1. amorphous SiO2 with 4.1 OH per nm², C atom (in C2H7NSi; bonded to 3 H and N; one of 2 alike) of the adsorbed product of the step O-H* + O-SiH(NMe2)2* → (O)2SiH(NMe2)* + HNMe2 (earlier: SiH(NMe2)3 binds at O-H and loses NMe2 as HNMe2), coverage 0.69 per nm²: r²SCAN ΔSCF on r²SCAN+rVV10 geometries (remark: its lab check passed, but had no case like this; one small patch, and a learned potential made the glass; the surface is metastable, as it has a lower form; the product may have lower forms) C 1s BE (vs. E_vac of the adsorbate-free surface, one-point calibration to experiment) 291.43 eV
2. AlI3 adsorbed on Al-terminated Al3Ti(110): r²SCAN+rVV10//rev-vdW-DF2 (remark: the same calculation in rev-vdW-DF2 missed its lab check on binding energies; some starts fell apart, so it may be short-lived) adsorption free energy in the harmonic approximation at 200 °C and 10 Pa -1.14 eV, adsorption free energy in the harmonic approximation at 300 °C and 10 Pa -0.88 eV, adsorption free energy in the harmonic approximation at 400 °C and 10 Pa -0.62 eV
3. rutile-structured TiO2 with Ti-site Ge substitution (1 in 8 f.u.), (001) epitaxial film at a biaxial misfit strain of +2%, P1 phase: GGA-PBEsol (remark: not checked against measurements) frequency of the lowest optical mode at Γ in the 24-atom cell without LO-TO splitting 26 cm^-1, highest Γ-point optical phonon frequency (24-atom cell, without LO-TO splitting) 771 cm^-1
4. Ir(111) surface with a 1/4 ML (2×2) oxygen overlayer in fcc hollow sites, C atom (in CH3Al; bonded to 3 H and Al) of reacted AlHMe2 (split into CH3Al (on Ir and O), H (on Ir) and CH3 (on O)), θ = 0.98 nm⁻²: PBEsol ΔSCF on r²SCAN+rVV10 geometries (remark: its lab check passed, but had no case like this; other products may be lower) C 1s core-level binding energy relative to E_F (calibrated against one experimental peak) 283.15 eV